Computed values

Calculations on the reaction C2H2* + O* → CHC* + OH* on Ru(10-11) with optB88-vdW//rev-vdW-DF2 (remark: the same calculation in rev-vdW-DF2 missed its lab check) yield an activation barrier from the separately adsorbed reactants of 1.32 eV. Calculations on H2O_ads + O_ads → 2 OH_ads on the (211) surface of iridium with r2SCAN+rVV10//rev-vdW-DF2 (remark: the same calculation in rev-vdW-DF2 missed its lab check) yield an activation barrier from the separately adsorbed reactants of 0.40 eV. Calculations on the elementary step MoNCl4* + H* → MoNCl3* + HCl* on β-Mo2N(001) with mixed Mo/N termination with optB88-vdW//rev-vdW-DF2 (remark: the same calculation in rev-vdW-DF2 missed its lab check; the saddle is only one stage's, and another may be higher; DFT didn't follow the whole path; the saddle is mainly another motion than the bond's breaking) yield an activation barrier from the separately adsorbed reactants of 2.50 eV. Calculations on the reaction RhF* + H* → Rh* + HF* on Rh(111) with RPBE//rev-vdW-DF2 (remark: the saddle is only one stage's, and another may be higher; DFT didn't follow the whole path) yield an activation barrier from the separately adsorbed reactants of 1.09 eV.